Simulation summary

| Crystal | Symmetry | Functional | Result |
|---|---|---|---|
| In2Bi | Immm | r2SCAN+rVV10 | reflectance at 450 nm 76 %; reflectance at 550 nm 78 %; reflectance at 633 nm 81 %; reflectance at 650 nm 82 % |
| Hf$_{9}$Mo$_{4}$As | P6$_{3}$/mmc, No. 194 | r²SCAN | As-site V$_{zz}$ -7.08 ×10²¹ V/m²; (V$_{xx}$ − V$_{yy}$)/V$_{zz}$ at the As site 0.00; magnitude of C$_{Q}$(As) 53.2 MHz; highest ν$_{NQR}$(As) 26.6 MHz |
| PbBe$_{2}$(BO$_{3}$)$_{2}$ | P-1, No. 2 | r2SCAN shifted to the HSE06 gap | photon energy hν at the 1 per micron onset of direct absorption 5.25 eV; theoretical absorption onset relative to the band gap 0.36 eV; photon energy hν at the 10 per micron onset of direct absorption 5.36 eV; direct contribution to the absorption coefficient at 589 nm 0.00 per μm; theoretical maximum power conversion efficiency of a 0.5 μm thick solar cell from direct absorption 0.0 % |
| Ba$_{2}$Cu$_{2}$Al | R-3m, No. 166 | r2SCAN+rVV10 | volume dependence of the magnetic moment, ∂ln m/∂ln V -0.25; K 21.2 GPa |
| Nb4C2SbS | P-6m2 | r²SCAN | atomic volume 14.8 Å³ per atom |
| Ta2Nb4Au3C3 | C2/c | r²SCAN | partial DOS of Ta 5d states at E$_{F}$ per eV and Ta atom 0.67; partial DOS of Nb 4d states at E$_{F}$ per eV and Nb atom 0.76; partial DOS of Au 5d states at E$_{F}$ per eV and Au atom 0.16; partial DOS of C 2p states at E$_{F}$ per eV and C atom 0.087 |
| LaMgPt$_{2}$P$_{2}$ | P-3m1, No. 164 | r²SCAN | formation enthalpy -1.16 eV/atom |
| LiTl2UCl6 | P21/c | r2SCAN+U | spin splitting between the valence band edges 2.61 eV; opposite-spin CBM relative to the overall CBM 0.11 eV |
| NpP$_{2}$ClO$_{8}$ | C2/m, No. 12 | r2SCAN shifted to the HSE06 gap | theoretical absorption onset relative to the band gap 0.08 eV; photon energy hν at the 10 per micron onset of direct absorption 2.19 eV; direct contribution to the absorption coefficient at 589 nm 3.6 per μm; theoretical maximum power conversion efficiency of a 0.5 μm thick solar cell from direct absorption 21.3 % |
| L12 PdCu$_{3}$ | - | r²SCAN | shear modulus 52.2 GPa; Young modulus 142 GPa; Poisson's ratio 0.36; mass per unit volume 9.96 g/cc; K 169 GPa; universal anisotropic index 1.4 |
| Hf5FeZn4 | P4/mmm | r²SCAN | theoretical bandgap energy 0.00 eV |
| AgCuIn2Te4 | I-42m | r2SCAN+rVV10 | In 5p PDOS per atom integrated over occupied states 1.7; Te 5s PDOS per atom integrated over occupied states 1.7; Te 5s-band center vs. VBM (occupied states) -11.54 eV; Te 5p PDOS per atom integrated over occupied states 4.5; Te 5p-band center vs. VBM (occupied states) -3.01 eV |